{"compound": "cassiterite (tin(IV) oxide)", "system": "substitutional calcium impurity at the tin site (Ca_Sn), charge -1, spin 1/2, about Cs symmetry, nucleus: Sn with 6 O at 1.99 to 2.12 Å, 2.12 Å from the atom with the most spin", "method": "HSE06 hybrid DFT", "remark": "the isotropic part lacks core polarization", "tin-119 hyperfine tensor eigenvalue with the smallest absolute value [MHz]": 131, "¹¹⁹Sn hyperfine A-tensor eigenvalue with the second-largest absolute value [MHz]": 135, "principal ¹¹⁹Sn hyperfine coupling constant of largest magnitude [MHz]": 148}